Simulation summary

crystal  symmetry  method  mean atomic volume [A^3/atom]
As1 In6 Sb5  Pmm2  DFT-PBEsol  33.6